First-principles data

Task: estimate the optB88-vdW result for tantala in Pbam (remark: doubtful: it includes the strain energy of another functional's geometry).
Answer: total energy with respect to the Pmmn structure 116.5 meV atom⁻¹

Task: estimate the DFT (PBE) result for ordered HgS0.5Te0.5 in R-3m (remark: doubtful: it includes the strain energy of another functional's geometry).
Answer: total energy with respect to the Pmmn structure 15.91 meV atom⁻¹

Task: estimate the PET-OMAD-S (machine-learned potential) result for Ag3Sb in P-6m2.
Answer: total energy with respect to the Pmmn structure 131.7 meV atom⁻¹

Q: What does MACE-MPA-0+D3(BJ) (machine-learned potential) give for ordered Hf0.5Zr0.5O2 in P21/c?
A: The total energy with respect to the Pmmn structure is 17.11 meV atom⁻¹.